- hexagonal Zr2TiNbN4 (P-6m2): HSE06 hybrid DFT density of states within about 0.4 eV of the Fermi level 0.305 states/eV per atom
- tetragonal ordered Zr0.5Ti0.5Pd(110) slab (P4/mmm), 13.0 Å thick layer: r2SCAN meta-GGA density of states within about 0.2 eV of the Fermi level 0.913 states/eV per atom
- cubic Rb2VBr6 (Fm-3m), neutral Xe_i defect, 36-atom supercell, referenced to the pure elements: r2SCAN meta-GGA (remark: doubtful: it includes the strain energy of another functional's geometry) formation energy 1.74 eV
- Mn3FeSe4F4 (P3m1): rev-vdW-DF2 (remark: doubtful: the cell and its end members may not have kept one structure) energy of mixing from MnSeF and FeSeF in the P3m1 structure 10.34 meV/atom
- tetragonal CaRu2C2 (I4/mmm), neutral Ca_Ru defect, 25-atom supercell, referenced to the pure elements: r²SCAN+D3(BJ) formation energy 1.08 eV
- orthorhombic La3Cu(100) slab (Imm2), 7.2 Å thick layer: DFT (PBEsol) work function 2.94 eV
- triclinic CaPdGa11 (P-1), neutral Va_Ga defect (7-fold site), 26-atom supercell: DFT (PBEsol) density of states within about 0.4 eV of the Fermi level 0.372 states/eV per atom
- monoclinic K2CN2(100) slab (C2/m), 5.4 Å thick layer: PET-MAD-S 1.6 (machine-learned potential) surface energy 0.23 J/m²